DFT (r2SCAN) gives Sc_{Ca} in Al2Pt3Ca (space group P6/mmm, No. 191) (25% Sc substitution) (remark: doubtful) an average DOS within approximately ±0.4 eV of the Fermi level of 0.314 states/eV per atom. DFT (LDA) predicts that strontium magnesium pyrophosphate (SrMgP2O7) (space group C2, No. 5) (remark: doubtful: it includes the strain energy of another functional's geometry) has an energy of mixing ΔE_mix (reference states: Sr2P2O7 and Mg2P2O7, both in space group C2/m) of 7.839 meV per atom. r2SCAN-L predicts that Hg2MgSTeSe (space group Cm, No. 8) has an atomic volume of 29 Å³/atom. MACE-MPA-0 (machine-learned potential) predicts that Bi4Sc5Te (space group I4/m, No. 87) has a Hill shear modulus of 36.73 GPa, an E_VRH of 91.44 GPa, a second-order elastic constant C11 of 123.9 GPa, a second-order elastic constant C12 of 32.59 GPa, a second-order elastic constant C13 of 22.27 GPa and a second-order elastic constant C33 of 135.0 GPa. PBEsol+DMFT gives Ir2Cr (10-10) (space group P-62m, No. 189) (12.4 Å thick) a calculated energy band gap of 0.0 eV. DFT (PBEsol) predicts that In3CuSr (space group I4mm, No. 107) has a lattice parameter along the a axis of 4.518 angstrom and a c lattice constant of 11.84 angstrom. BEEF-vdW predicts that neutral V_{N} (next to 3 Hf and 3 Zr) in Zr2Hf2N3 (space group P-1, No. 2) (periodic cell with 28 atoms) has an average DOS within approximately ±0.4 eV of the Fermi level of 0.419 states/eV per atom. r2SCAN+SOC predicts that Ti2Sr2As2OF2 (space group I4/mmm, No. 139) has an atomic volume of 18 Å³/atom. N12 predicts that W8Nb2Ta (001) (space group C2/m, No. 12) (13.7 Å thick) has an average DOS within approximately ±0.2 eV of the Fermi level of 0.746 states/eV per atom. DFT (r2SCAN) gives Pd_{Ag} (next to 5 Ag, 4 Sc and 1 Ti) in Ag4TiSc (space group P4/mmm, No. 123) (1 of 16 replaced) a lattice parameter along the a axis of 3.454 angstrom, a c lattice constant of 8.857 angstrom, an average bond length at the dopant site (10 nearest neighbors) of 2.857 angstrom and a relative change in volume per atom of -0.654 %. hybrid DFT (HSE06) predicts that neutral V_{Ca} in Sn2Ca6O (space group P-3m1, No. 164) (periodic cell with 27 atoms) has a calculated largest eigenvalue gap in the neighborhood of the Fermi level of 0.398 eV and a calculated energy of the lowest unoccupied state relative to the highest occupied state of 0.000 eV. DFT (r2SCAN) gives neutral In_{Sc} in In5Hf4Sc (space group P4/mmm, No. 123) (40-atom simulation cell, with respect to the elemental phases) an E_form of 0.8 eV. DFT (r2SCAN) gives W_{Si} in 2H-silicon carbide (space group P63mc, No. 186) (1 of 36 replaced) (remark: doubtful) a maximum local spin moment of 0.898 μ_B. BLYP gives Sc5CuSe5S3 (space group Cm) (remark: doubtful: it includes the strain energy of another functional's geometry) an E_form of -1.6 eV per atom. hybrid DFT (HSE06) predicts that InAgKCl6 (100) (space group C2, No. 5) (3.5 Å thick) has a calculated energy band gap of 0.0 eV. hybrid DFT (HSE06) gives HgSbTeI (010) (space group Cm, No. 8) (10.6 Å thick) a calculated energy band gap of 1.4 eV.